| Crystal | Space group | Case | Method | Result |
|---|---|---|---|---|
| triclinic Cu-Al compound Cu2Al5 | P-1 | (010) slab, 11.3 Å thick film | PBE+D3(BJ) | density of states within about 0.2 eV of the Fermi energy 0.351 states/eV per atom |
| WGeSi | I4mm | (110) surface, 18.4 Å film | DFT-PBEsol | density of states within about 0.2 eV of the Fermi energy 0.481 states/eV per atom |
| calcium silver silicide Ca2AgSi | - | (010) slab, roughly 8 angstroms thick, using the ordered phase's crystallographic axes, outermost silver atoms replaced by gold | PBE+rVV10L | density of states within about 0.2 eV of the Fermi energy 0.508 states/eV per atom |
| trigonal Ni-In compound Ni2In3 | P-3m1 | (10-10) slab, 11.3 Å thick film | DFT (LDA) | density of states within about 0.2 eV of the Fermi energy 0.489 states/eV per atom |
| orthorhombic titanium silicide TiSi | Cmmm | - | r²SCAN+rVV10 | density of states within about 0.2 eV of the Fermi energy 0.520 states/eV per atom; Fermi-surface average of vF 4.660 10⁵ m/s |
| hexagonal NbSiC2 | P63mc | (10-10) slab, 13.7 Å thick film | DFT (LDA) | density of states within about 0.2 eV of the Fermi energy 0.416 states/eV per atom |
| tetragonal cobalt nickel silicide CoNi2Si6 | I4/mmm | (100) slab, 3.8 Å thick film | DFT (r2SCAN) | density of states within about 0.2 eV of the Fermi energy 0.453 states/eV per atom |
| C49 ZrSi2 | - | - | DFT-PBE | density of states within about 0.2 eV of the Fermi energy 0.218 states/eV per atom |
| niobium nitride NbN | - | (10-10) slab, around 8 Å in thickness | DFT (LDA) | density of states within about 0.2 eV of the Fermi energy 0.484 states/eV per atom |
| Mo | - | (110) slab, 13.4 Å thick film | revPBE | density of states within about 0.2 eV of the Fermi energy 0.824 states/eV per atom |
| alpha-Th | - | (110) slab, 5.3 Å thick film | r²SCAN+SOC | density of states within about 0.2 eV of the Fermi energy 1.871 states/eV per atom |
| nickel silicide NiSi | - | (001) slab, around 11 angstroms thick, outermost nickel swapped out for cobalt | DFT (r2SCAN) | density of states within about 0.2 eV of the Fermi energy 0.336 states/eV per atom |